{"formula": "OH-terminated m-HfO₂(1̄11) (terminal OH: 2.3 nm⁻², bridging OH: 2.3 nm⁻²)", "case": "surface Hf atom (bonded to H and 6 O; 1.6 Å below the adsorbate-free surface's top heavy atom; one of 2 alike) beside the adsorbed product of the step O-H* + SiH3(NSi2H6) → O-SiH3* + disilazane, coverage 0.76 × 10¹⁴ cm⁻²", "xc": "HSE06 ΔSCF on r2SCAN+rVV10 geometries", "remark": "its lab check passed, but had no case like this; the product may have lower forms; less sure for a transition metal in a compound", "Hf 4f7/2 binding energy shift relative to the substrate peak [eV]": -0.07}